DFT results

Crystal; Space group; Case; Functional; ΔEf [eV per atom]; experiment
CsGeCl3; P2_12_12_1; -; r²SCAN+rVV10; -1.58; -
(Se2S6)(I2); C2/c; -; r²SCAN+D3; 0.03; -
Cd2GeSe4; Pmn2_1; -; HSEsol; -0.54; -
Sc2VIr5B2; P4/mbm; -; r2SCAN; -0.86; -
Hf2Ni2Sn; P3m1; -; r2SCAN; -0.36; -
TlFe2VS4; Cm; -; r²SCAN+rVV10; -0.70; -
Al3HTe4; C2; non-spin-polarized; HSE06; -0.35; -
YCo2Si2; I4/mmm; -; r2SCAN; -0.76; -
Li3BeH5; Fm-3m; -; r2SCAN; -0.34; -
9R-CsNiF3; -; -; r²SCAN+U; -2.63; -
KAgF3; Pnma; -; PBE; -1.85; -
K2CrCl4; P2_1/c; -; r²SCAN+rVV10; -1.95; K2CrCl4 (phase not stated): formation enthalpy -303.6 kcal/mol
Tl2Ba2Se3; R-3m; -; r²SCAN+rVV10; -1.53; -
RuOCl2F; C2/m; -; r²SCAN+rVV10; -1.11; -
Sr2InTcO6; P4/m; -; r2SCAN; -2.35; -
ZrGe3Se3S2; P3m1; -; r²SCAN+rVV10; -0.71; -
LiFeCrNbO6; R3; -; r²SCAN+U; -2.43; -
AlF3; R32; -; r2SCAN; -3.71; formation enthalpy -1510.4 kJ/mol (D0_14 type, 298 K)
Rb3KAs2O5; Cm; -; r2SCAN; -1.70; -
Ra2P2PoS5; P1; -; r²SCAN+D4; -1.22; -
KSrIr4Si4; P4/mmm; -; r2SCAN; -0.76; -
NaTl2FeF6; Fm-3m; -; r²SCAN+U; -2.50; -
ZrCu; P2_1/m; -; r2SCAN; -0.13; -
UPdSi; Pnma; -; PBE; -0.49; -